First-principles data

Formula & Symmetry & Case & Functional & Remark & Result \\
\hline
Ba2CuO2Cl & R-3m & at 300 K & r2SCAN & - & κ_lat (a axis) 3.9 W/mK; phonon thermal conductivity along b 3.9 W/mK; lattice thermal conductivity κl in the c direction 3.0 W/mK \\
CuCd2GaS4 & #8 & at 300 K & r2SCAN & - & κ_lat (a axis) 2.3 W/mK; phonon thermal conductivity along b 3.0 W/mK; lattice thermal conductivity κl in the c direction 1.9 W/mK \\
Sn3Se4 & #166 & at 300 K & r²SCAN+rVV10 & metallic, and in good metals electrons carry most of the heat; the lattice part leaves out scattering by electrons, so may be too high & phononic part of the thermal conductivity 1.8 W/mK; lattice thermal conductivity κ_pure of isotopically pure material 1.8 W/mK; polycrystalline lattice thermal conductivity (100 nm grain size) 1.4 W/mK; lattice thermal diffusivity (D_lat) 1.1 mm²/s; CV 1.53 MJ/(m³ K); heat-capacity-weighted anharmonic linewidth (% of frequency) 2.3 \\
Nb4SiTe4 & Pbam & at 600 K & r²SCAN+rVV10 & metallic, and in good metals electrons carry most of the heat; the lattice part leaves out scattering by electrons, so may be too high & κ_lat (a axis) 0.66 W/mK; phonon thermal conductivity along b 0.69 W/mK; lattice thermal conductivity κl in the c direction 9.8 W/mK \\